Calculated properties

- β-Ga$_{2}$O$_{3}$ (100) covered by MgY: DFT-r2SCAN energy per unit interface area -4.96 J/m²